Simulation summary

When the (11-20) InBi surface in P6_3/mmc (6.5 Å thick layer) is calculated with r2SCAN (remark: doubtful: it includes the strain energy of another functional's geometry), the specific surface energy is 0.4 J/m^2.
We ran r2SCAN on a Co substitutional on Zn in Zn2C in Pnnm (site fraction 1/16) (remark: doubtful: it includes the strain energy of another functional's geometry) and found that its energy of substitution is 0.8 eV.
When ordered Hg0.6Zn0.2Cd0.2Se0.2Te0.8 in Cm is calculated with PET-OMat-S (machine-learned potential), the bulk modulus B_0 is 36 GPa.
We ran PBE+D3(BJ) on Ta3VSe8 in C2/m and found that its cell volume per atom is 21 A^3/atom.
We ran HSE06@PBE on the (100) surface of Ga2AlAs2Sb in Pmn21 (6.2 Å film) and found that its E_vac − E_VBM is 5.3 eV.
When a N substitutional on O (site 3 of 3) in HfSn3O8 in C2/m (12.5% N doping) is calculated with PBE, the total spin magnetic moment of the cell is 1 Bohr magnetons and the largest on-site spin moment is 0.695 Bohr magnetons.
We ran LDA on the (100) ordered Ga0.6Al0.4As0.2Sb0.8 surface in Imm2 (4.3 Å thick layer) and found that its E_vac − E_VBM is 5.0 eV.
We ran r2SCAN on a 2D form of MoTeSe and found that its electron band mass is 0.58 m_e.